Calculated properties

DFT (r2SCAN) predicts that Ti4Mn3Ga (P4/mmm, No. 123) has a log moment slope with log volume of 3.90 and a hydrostatic bulk modulus of 135 GPa.
r2SCAN+rVV10 predicts that V2CSe2 (R-3m, No. 166) has a plasma frequency of 1.89 eV, a rms Fermi velocity of 3.16 ×10⁵ m/s, a resistivity times mean free path of 48.0 ×10⁻¹⁶ Ω m², a lowest plasma frequency of 0.74 eV, a highest plasma frequency of 2.26 eV and a resistivity times mean free path along best axis of 34.0 ×10⁻¹⁶ Ω m².
r2SCAN+rVV10 gives 189Os Mössbauer spectroscopy of Cs3OsN3 (P63/m, No. 176) an isomer shift against a source of ¹⁸⁹Ir (Os) of -4.00 mm/s.
DFT (r2SCAN) predicts that LaPaSi2O8 (I-4m2, No. 119) has a distance to the next valence band of 0.00 eV.
DFT (r2SCAN) gives Au8Si (I4/mmm, No. 139) a nearest neighbours (Au–Au) of 2.85 Å and a nearest neighbours (Au–Si) of 2.86 Å.
DFT (r2SCAN) predicts that U2SeS (R-3m, No. 166) has an electrons per atom (filled shells, U 6d) of 2.4, an electrons per atom (filled shells, U 5f) of 3.1, a band centre from the Fermi level (filled shells, U 5f) of -0.56 eV, an electrons per atom (filled shells, Se 4p) of 4.2, a band centre from the Fermi level (filled shells, Se 4p) of -4.52 eV and an electrons per atom (filled shells, S 3p) of 4.2.
DFT (r2SCAN) predicts that BaCu2SnS4 (C2, No. 5) has an energy above hull of 29 meV/atom, a cohesive energy of 4.05 eV/atom, a density of 4.39 g/cm³ and a formation energy with spin-orbit coupling of -0.937 eV/atom. In experiments on BaCu2SnS4 (trigonal, P31), the density is 4.532 g/cm³ (directly measured density).
r2SCAN shifted to the HSE06 gap gives BaZnP2O7 (P-1) an onset of direct absorption at 1 per μm of 7.29 eV, a calculated onset above band gap of 0.78 eV, an onset of direct absorption at 10 per μm of 8.02 eV, a direct absorption at 589 nm of 0.00 per μm and an efficiency of an ideal solar cell 0.5 μm thick by direct absorption of 0.0 %.
r2SCAN+rVV10 gives Dy4BIBr4 (C2/m, No. 12) a nearest neighbours (Dy–B) of 2.48 Å, a nearest neighbours (Dy–Br) of 2.86 Å and a nearest neighbours (Dy–I) of 3.19 Å.
DFT (r2SCAN) predicts that Ca6MgAg2 (Immm, No. 71) has a nearest neighbours (Ag–Ag) of 2.91 Å, a nearest neighbours (Ca–Ag) of 3.07 Å, a nearest neighbours (Mg–Ag) of 3.22 Å and a nearest neighbours (Ca–Mg) of 3.45 Å.
r2SCAN+U gives TlNi2SbO6 (R3, No. 146) an effective density of valence states at 300 K of 1.2e+21 per cm³, a distance to the next valence band of its spin of 0.00 eV and a distance to the valence top of the other spin of 0.10 eV.
r2SCAN+U predicts that Co3OF5 (P21, No. 4) has a distance to the next valence band of its spin of 0.01 eV.
DFT (r2SCAN) gives SrLaAg4 (Immm) an interband ε2 (0.5 eV) of 74, an interband ε2 (0.75 eV) of 39, an interband ε2 (1 eV) of 25, an interband ε2 (1.25 eV) of 19, an interband ε2 (1.5 eV) of 18 and an interband ε2 (2 eV) of 9.7.
DFT (r2SCAN) predicts that Mg2ZrIn4Sn (I4/mmm, No. 139) has a field gradient Vzz (Mg) of -1.22 ×10²¹ V/m², a field gradient's asymmetry (Mg) of 0.30, a quadrupole coupling size (Mg) of 5.87 MHz, a highest NQR line (Mg) of 1.73 MHz, a field gradient Vzz (Zr) of 0.92 ×10²¹ V/m² and a field gradient's asymmetry (Zr) of 0.00.
r2SCAN+rVV10 shifted to the HSE06 gap predicts that K3HCl2 (P-3m1, No. 164) has an onset of direct absorption at 1 per μm of 5.42 eV, a calculated onset above band gap of 0.61 eV, an onset of direct absorption at 10 per μm of 5.47 eV, a direct absorption at 589 nm of 0.00 per μm and an efficiency of an ideal solar cell 0.5 μm thick by direct absorption of 0.0 %.
r2SCAN+U shifted to the HSE06 gap predicts that Sr2YWO6 (P21/c, No. 14) has a refractive index at long wavelengths of 2.16, an electronic permittivity of 4.65, a refractive index at 589 nm of 1.90, a birefringence at long wavelengths of 0.034, a birefringence at 589 nm of 0.213 and an onset of direct absorption at 1 per μm of 1.62 eV.
DFT (r2SCAN) gives Sr2Zn3(PO4)2(TeO3)2 (P21/c) an electron density of states mass of 1.6 m_e, an effective density of conduction states at 300 K of 4.9e+19 per cm³, a distance to the next conduction band of 0.01 eV, a hole mass of 11 m_e, a hole density of states mass of 15 m_e and an effective density of valence states at 300 K of 1.5e+21 per cm³.
DFT (r2SCAN) predicts that MgInIO6 (P-31c, No. 163) has a hole mass (in the ab plane) of 14 m_e and a hole mass (along c) of 3.4 m_e.
DFT (r2SCAN) predicts that CaIrInSn (Amm2, No. 38) has a resistivity times mean free path along worst axis of 27.2 ×10⁻¹⁶ Ω m².
DFT (r2SCAN) gives Zn3Sn2O7 (Cmc21) a bulk over shear modulus of 2.33, a longitudinal sound speed of 6.52 km/s, a transverse sound speed of 3.41 km/s, a mean sound speed of 3.81 km/s, a Debye temperature of 509 K and a minimum lattice thermal conductivity of 1.5 W/(m K).
DFT (r2SCAN) gives Ba2CuZn3Ga4 (P-4m2, No. 115) a formation energy of -0.33 eV/atom.
DFT (r2SCAN) predicts that CeRuSi3 (I4mm, No. 107) has a mean Bader basin volume (Ce) of 19.4 Å³, a mean Bader basin volume (Ru) of 20.9 Å³ and a mean Bader basin volume (Si) of 15.7 Å³.
DFT (r2SCAN) gives HfNb2Ga2 (P4/mbm, No. 127) a quadrupole coupling size (Nb) of 25.2 MHz, a highest NQR line (Nb) of 4.19 MHz, a field gradient Vzz (Ga) of -2.09 ×10²¹ V/m², a field gradient's asymmetry (Ga) of 0.23, a quadrupole coupling size (Ga) of 8.66 MHz and a highest NQR line (Ga) of 4.37 MHz.
r2SCAN+rVV10 gives La2Pd2Te (P4/mbm, No. 127) an interband ε2 (3 eV) of 12 and an interband ε2 (5 eV) of 9.6.
r2SCAN+SOC predicts that ilmenite-type MnGeO3 (R-3, No. 148) has a magnetic anisotropy constant of 0.083 MJ/m³ and a magnetic anisotropy energy of 0.027 meV per magnetic atom. Experiment gives MnGeO3 (orthopyroxene (enstatite type), Pbca) a magnetic anisotropy constant of 0.0043 MJ/m³ (K1 within the (100) plane, antiferromagnetic state).
r2SCAN+rVV10 gives C6H17NO2P2 (P-1, No. 2) a hole mass (at 4° from b) of 14 m_e.
r2SCAN+rVV10 predicts that C22H28N2O2S2 (C2, No. 5) has a bulk modulus of 12 GPa.
DFT (r2SCAN) gives LaIrZn (Pnma, No. 62) a mean Bader basin volume (La) of 20.7 Å³, a mean Bader basin volume (Ir) of 26.0 Å³ and a mean Bader basin volume (Zn) of 15.4 Å³.
DFT (r2SCAN) gives SrCuF4 (I41/a, No. 88) a bulk modulus of 66 GPa.
DFT (r2SCAN) gives Er4(Te4O10)(SO4)4 (P-1, No. 2) a hole mass (at 2° from the normal to the ab plane) of 4.2 m_e, a hole mass (at 4° from a) of 7.1 m_e and a hole mass (at 4° from the normal to the ac plane) of 16 m_e.
DFT (r2SCAN) predicts that Au2In2Bi (Cmc21, No. 36) has a volume of 23.7 Å³/atom.
DFT (r2SCAN) gives Zr2CBi (R-3m, No. 166) a states at the Fermi level per eV per atom of its element (Zr 4d) of 0.64, a states at the Fermi level per eV per atom of its element (C 2p) of 0.055, a states at the Fermi level per eV per atom of its element (Bi 6s) of 0.016 and a states at the Fermi level per eV per atom of its element (Bi 6p) of 0.52.